First-principles data

Task: estimate the r2SCAN+rVV10 result for the band of the Si-O stretch of O bonded to Si and Zr (one mode per cell) at the reacting site before the step Zr-O-H* + Hf(NMe2)4 → Zr-O-Hf(NMe2)3* + HNMe2 (earlier: ZrCl4 binds at O-H and loses Cl as HCl, then H2O replaces the grafted group's Cl with OH, releasing HCl (three times)) on α-cristobalite SiO$_2$(101) surface with 4.9 single silanol groups per nm² (cell area 1.6 nm²) (remark: such values missed their lab check in r2SCAN+rVV10).
Answer: harmonic wavenumber 1036 cm-1 and harmonic wavenumber with D in place of H 1028 cm-1

Task: estimate the GGA-PBEsol result for the band of the bend of SiH bonded to three Si (2 modes per cell) at the reacting site before the step Si-H* + B2H6 → Si-B2H5* + H2 on H-terminated Si(100)-(2×1) (one H per dimer atom) (cell area 1.2 nm²).
Answer: harmonic wavenumber (intensity-weighted mean) 583 cm-1

Q: What does GGA-PBEsol give for the band of the antisymmetric In-C stretch of CH3 bonded to In (one mode per cell) at the reacting site after the step InMe3 → InMe2* + Me* on Ru(0001) covered by a quarter monolayer of hcp-hollow O in a (2×2) structure (cell area 1.0 nm²) (remark: such values missed their lab check in r2SCAN+rVV10; another conformer than in r2SCAN+rVV10; the product may have lower forms)?
A: The harmonic wavenumber is 543 cm-1.